Calculated properties

With LDA, we obtain for B4Sb3P (space group P-43m) an energy of mixing from BSb and BP in the F-43m structure of 85.47 meV/atom.